First-principles data

W at the Σ11 (113)[1-10] symmetric tilt grain boundary in fcc Cu, substituting for Cu, 4.72 solute atoms per nm²
functional: DFT (r2SCAN)
shortest W-Cu distance: 2.54 Å
Bader charge of the W solute: 0.58 e
expansion normal to the boundary, relative to the clean one: 0.14 Å